Q: What does r2SCAN give for the asymmetric 41° GB in hcp Ru with (1 0 -1 -2) of one grain parallel to (-1 6 -5 -16) of the other?
A: The radius of the largest interstitial hole, to the nearest nucleus is 2.20 Å.